Calculated properties

* monoclinic hafnium oxide, O-site C paired with Hf-site W, in its lowest form at each charge: HSE06 (remark: the supercell may bias an open shell's anisotropy; not checked against measurements) sensitivity of the defect formation energy to biaxial tensile strain in the (001) plane, charge state -2, electron chemical potential at the VBM -110 meV/%, dE_f/dε (uniaxial stress ∥ [100], tensile ε > 0, q = -2, E$_{F}$ = E$_{VBM}$) -111 meV/%